CCSD(T)//ωB97X-D3(BJ) predicts that the gas-phase dissociative ionization e⁻ + tBuF → tBu⁺ + F + 2 e⁻ (parent molecule: tert-butyl fluoride) has a thermochemical threshold at 0 K of 11.78 eV. B2GP-PLYP-D3(BJ)//ωB97X-D3(BJ) gives the gas-phase ion-pair formation e⁻ + ZnMe2(thf) → ZnMe(thf)⁺ + CH3⁻ + e⁻ (thf: tetrahydrofuran) (remark: not checked against measurements) a thermochemical threshold at 0 K of 7.99 eV.